Calculated properties

- AsOF (P21/c): rev-vdW-DF2 formation enthalpy -1.7 eV atom⁻¹
- Mn2NiAl2B2 (Cmmm): RPA@PBEsol (remark: doubtful: it includes the strain energy of another functional's geometry) formation enthalpy -0.5 eV atom⁻¹